| formula | space group | case | method | remark | result |
|---|---|---|---|---|---|
| GeSb2Te4 | - | 2D sheet | DFT (PBEsol) | doubtful | ionization energy 4.53 eV |
| K2AgBiSb2 | P-4m2 | neutral Ag vacancy, 24-atom cell | DFT (PBEsol) | - | mean outward shift of the defect site's first shell of neighbours 0.158 Å; largest shift of a host atom 0.159 Å |
| rhombohedral Sc3AlO6 | R3, #146 | neutral F interstitial (F_{i}), 40-atom simulation cell | HSEsol | - | theoretical widest gap near the Fermi level 5.397 eV; theoretical gap between filled and empty levels 0.361 eV; net spin moment of the cell 1 μB; largest spin moment on one atom 0.333 μB |
| orthorhombic Ge2PBr | Pmn2_1, #31 | - | DFT-LDA | - | theoretical band gap 1.03 eV |